PBEsol ΔSCF on r2SCAN+rVV10 geometries run on bare Cu(100) slab, surface Cu atom (bonded to H and 8 Cu, and to Si of the adsorbate; 0.1 Å above the adsorbate-free surface's top heavy atom; one of 3 alike) beside reacted SiH3(NiPr2) (split into C6H16NSi (on Cu) and H (on Cu)), coverage 0.99 per nm² (remark: its lab check passed, but had no case like this; other products may be lower) finished: core-level Cu 2p3/2 binding energy (from the Fermi level, calibrated to one measured line) = 933.03 eV, core-level Cu 2p3/2 binding-energy shift (relative to the substrate's own line) = 0.22 eV